tetragonal NbN (No. 109), (110) surface plane, 6.2 Å film | PBE | surface formation energy 2.7 J/m²
willemite-II Si$_{3}$N$_{4}$, neutral vacant nitrogen site, 28-atom cell | PBE | calculated largest eigenvalue gap in the neighborhood of the Fermi level 1.863 eV | calculated gap between the highest occupied and lowest unoccupied levels 0.000 eV; vs expt.: undoped Si3N4 (amorphous): band gap 5.0 eV (stoichiometric)